r²SCAN run on ZrAg2Cs2S3Se [No. 1], Bi_S (site 1 of 3), 1/12 substitution finished: calculated gap between filled and empty levels = 0.859 eV
HSEsol run on Hg3STe2 [No. 44], (010) surface plane, thickness t = 20.1 Å finished: electron affinity = 4.9 eV
HSE run on Ca2RhZn3 [P63/mmc] finished: calculated band gap = 0.0 eV
PET-OMat-S (machine-learned potential) run on GaB4As5 [No. 44], (100) surface plane, thickness t = 6.9 Å finished: surface energy = 1.0 J/m2
r²SCAN run on Ga7PdY2 [No. 99], H_i^0, supercell size: 30 atoms finished: density of states within about 0.4 eV of the Fermi level = 0.264 states/eV per atom
HSE run on Zn5Cu4Pd, (110) film, approximately 8 Å thick, with Mg on the outermost Zn sites (remark: doubtful) finished: density of states within about 0.2 eV of the Fermi level = 0.304 states/eV per atom
HSE run on Zn2MgO3 [No. 9], (010) surface plane, thickness t = 14.5 Å finished: ionization energy = 6.6 eV
HSE run on Zn3Cu2Hf3 [No. 189], Cu_Zn^0, supercell size: 24 atoms finished: density of states within about 0.4 eV of the Fermi level = 0.592 states/eV per atom
GAM run on VTi4O8 [No. 12], Va_Ti^0 (site 1 of 3), 26-atom cell, μi = μi(pure element) (remark: doubtful: it includes the strain energy of another functional's geometry) finished: defect formation energy = 1.9 eV
MACE-MPA-0 (machine-learned potential) run on Co5Fe3 [No. 99], Cr_Fe (site 1 of 3), 1/12 substitution finished: substitution energy = 0.8 eV
r2SCAN+D3(BJ) run on ordered Hg0.6Zn0.4Te [No. 44] finished: volume = 32 Å³/atom
SCAN+rVV10 run on Au4Ag3Bi [Pmma], neutral Au-on-Ag antisite (site 3 of 3), 32-atom cell (remark: doubtful) finished: density of states within about 0.4 eV of the Fermi level = 0.261 states/eV per atom
r²SCAN run on Ag2CoSc6 [No. 38], Zr_Sc (site 2 of 4), 1/18 substitution finished: lattice constant a = 3.415 Å, lattice constant b = 14.29 Å, lattice constant c = 7.688 Å, mean distance from the doped site to its 2 nearest neighbours = 2.551 Å, change in volume per atom = -0.190 %
MACE-MPA-0 (machine-learned potential) run on GaRh2CaGe [No. 107] finished: energy of formation = -0.8 eV/atom
rVV10 run on ReVMo2Te8 [No. 44], Va_Te^0 (site 4 of 4), supercell size: 24 atoms (remark: doubtful: the moment doesn't fit the electron count, so bands are partly filled on this k-mesh) finished: net spin moment of the cell = 0.965 μB, largest spin moment on one atom = 0.911 μB
HSEsol run on SnNi2LaP [No. 129] finished: density of states within about 0.2 eV of the Fermi level = 0.453 states/eV per atom